With r2SCAN meta-GGA, we obtain for a Zn atom (bonded to 4 O; 3.17 Å from the defect) at interstitial H (charge +1; as a hydroxyl; nearest metals In at 2.6 Å, In at 2.7 Å, In at 2.8 Å, Ga at 2.8 Å and Zn at 2.9 Å) in amorphous InGaZnO4 (cooled at 270 K/ps) (remark: such values missed their lab check; a learned potential made the glass; includes a lasting rearrangement of the glass; the sign means little, as η is near 1) a ⁶⁷Zn quadrupolar coupling constant C_Q of -18.2 MHz and a ηQ of 0.90.